Simulation summary

compound & symmetry & system & method & remark & work function [eV] \\
\hline
lanthanum iridium germanide (LaIrGe) & P6₃/mmc, hexagonal & (112̄0) face, t_film = 6.4 Å & r²SCAN+SOC & - & 3.47 \\
Hf2Zr2C3 & P-1 & (001) surface, 5.6 Å film & r²SCAN+SOC & - & 2.99 \\
Mg₅Pd₄Sn intermetallic & P4/mmm, tetragonal & (110) face, t_film = 8.8 Å & HSE06 hybrid DFT & - & 3.97 \\
Hf4SbAs2P & P-6m2 & (11-20) surface, 3.8 Å film & r2SCAN meta-GGA & - & 4.58 \\
strontium iridium silicide (SrIrSi) & P4/nmm, tetragonal & (100) face, t_film = 6.1 Å & HSEsol & - & 3.15 \\
lithium osmium chloride (Li₂OsCl₆) & R3̄, rhombohedral & isolated sheet, 1-layer & rVV10 & - & 6.26 \\
Fe4Co & Fmmm & (010) surface, 7.9 Å film & r²SCAN+rVV10 & - & 4.99 \\
Mo₂P₃As & Cm, monoclinic & (010) face, t_film = 6.3 Å & r2SCAN meta-GGA & - & 4.56 \\
AgAl₇ intermetallic & R3̄m, rhombohedral & (112̄0) face, t_film = 5.7 Å & HSE06 hybrid DFT & - & 4.24 \\
NiCaCN & - & thin (100)-oriented layer, ~9 Å thick, indexed on the ordered crystal's axes, outermost Ca replaced by Pb & HSE06 hybrid DFT & - & 3.84 \\
W₆Fe₇ intermetallic & R3̄m, rhombohedral & (101̄1) face, t_film = 12.0 Å & r2SCAN meta-GGA & doubtful & 4.43 \\
niobium nickel silicide (NbNiSi₂) & P4/nmm, tetragonal & (100) face, t_film = 8.9 Å & r2SCAN meta-GGA & doubtful & 4.64 \\
Rh₃Sn₄ intermetallic & R3̄m, rhombohedral & (101̄1) face, t_film = 10.5 Å & vdW-DF-cx & - & 4.14 \\
MnCuGa intermetallic & P6̄2m, hexagonal & (101̄0) face, t_film = 14.1 Å & r2SCAN meta-GGA & - & 4.40 \\
Cd₆SSe₅ & Cmmm, orthorhombic & (100) face, t_film = 8.4 Å & DFT (PBEsol) & doubtful & 5.13 \\
Pd₅Ni intermetallic & P4/mmm, tetragonal & (110) face, t_film = 3.8 Å & DFT-LDA & - & 5.33 \\
La₂InGa intermetallic & Fm3̄m, cubic & (110) face, t_film = 13.5 Å & r2SCAN meta-GGA & - & 3.12 \\
tantalum aluminum silicide (TaAlSi) & - & thin (0001)-oriented layer, ~11 Å thick, outermost Al replaced by In & DFT (PBEsol) & - & 4.22 \\
hafnium molybdenum nitride (HfMoN₂) & Pnma, orthorhombic & (100) face, t_film = 13.6 Å & HSE06 hybrid DFT & - & 4.45 \\
BaGa2Al4 & Cmmm & (100) surface, 9.0 Å film & r2SCAN meta-GGA & - & 3.58 \\
TiCo₅ intermetallic & Cmmm, orthorhombic & (100) face, t_film = 3.5 Å & DFT (PBEsol) & doubtful & 4.26 \\
lead telluride (Pb₈Te) & - & thin (001)-oriented layer, ~10 Å thick, outermost Pb replaced by Sn & rev-vdW-DF2 & - & 4.36 \\
RhPt intermetallic & I4₁/amd, tetragonal & (110) face, t_film = 6.8 Å & HSE06 hybrid DFT & - & 4.74 \\
titanium silicide (Ti₈Si) & I4/mmm, tetragonal & (100) face, t_film = 17.2 Å & DFT (PBEsol) & - & 3.63 \\
gold gallium antimonide (Au₈Ga₂Sb) & C2/m, monoclinic & (110) face, t_film = 7.5 Å & r2SCAN meta-GGA & doubtful: the cells may differ in a second way, such as a distortion that only some of them made, so their differences needn't come from the stated change & 4.72 \\
Co₂AgAl₄ intermetallic & R3m, rhombohedral & (112̄0) face, t_film = 4.2 Å & DFT (PBEsol) & - & 4.23 \\
CaPdAgZn intermetallic & R3m, rhombohedral & (112̄0) face, t_film = 8.8 Å & r2SCAN meta-GGA & - & 3.79 \\
RuIr₄Co₃ intermetallic & P4/mmm, tetragonal & (110) face, t_film = 5.6 Å & r²SCAN+rVV10 & doubtful & 5.11 \\
ZrAuGa intermetallic & - & thin (110)-oriented layer, ~13 Å thick, outermost Ga replaced by Tl & DFT (PBEsol) & - & 4.47 \\
HfV₆Sn₆ intermetallic & P6/mmm, hexagonal & (101̄1) face, t_film = 8.3 Å & HSE06 hybrid DFT & - & 4.41 \\
NbRu₃ intermetallic & I4/mmm, tetragonal & (100) face, t_film = 7.7 Å & DFT-LDA & - & 4.73 \\
ruthenium platinum phosphide (RuPtP) & F4̄3m, cubic & (110) face, t_film = 11.8 Å & r²SCAN+SOC & - & 4.88 \\